Computed values

| compound | symmetry | system | method | result |
|---|---|---|---|---|
| ZrO2 | P42/nmc | Nb substituting for Zr, 1 in 8 | PET-OMat-S+D3(BJ) (machine-learned potential) | ΔE_sub 3.5 eV |
| GeSiN₂O | No. 8 | - | DFT (PBE) | unit-cell edge length a 5.674 Å; lattice constant b 9.167 Å; c-axis length 5.034 Å |